DFT results

[LDA] NiAs-type BaO in P63/mmc, compare: structure: volume in LDA = 19.22 Å³ per atom, formation energy in LDA = -2.842 eV per atom; vs experiment: BaO (Fm-3m): formation enthalpy = -548 kJ/mol, or -2.84 eV/atom (298.15 K)